1. CuNi2Sb, (110) film, roughly 10 angstroms thick: HSE calculated band gap 0.00 eV
2. orthorhombic Cd2STe (Pmc21, No. 26), (0 1 0)-oriented surface, thickness t = 7.5 Å: HISS+SOC calculated band gap 1.95 eV
3. monoclinic PbCdK2O4 (P2/m, No. 10): r²SCAN calculated band gap 1.16 eV
4. monoclinic AlGa4N3P2 (C2, No. 5), (1 0 0)-oriented surface, thickness t = 15.4 Å: vdW-DF3-opt2 calculated band gap 0.55 eV
5. orthorhombic AgKCsSb (Ama2, No. 40), (1 1 0)-oriented surface, thickness t = 7.7 Å: HISS calculated band gap 0.00 eV
6. tetragonal Ga2Pd7Sc (I4/mmm, No. 139), (1 0 0)-oriented surface, thickness t = 6.0 Å: HSE calculated band gap 0.00 eV
7. rhombohedral Y4SeS2 (R-3m, No. 166), (10-11)-oriented surface, thickness t = 16.6 Å: GGA-PBEsol calculated band gap 0.00 eV
8. monoclinic Al4Pt4NiCoTi2 (Cm, No. 8): GGA-PBEsol calculated band gap 0.00 eV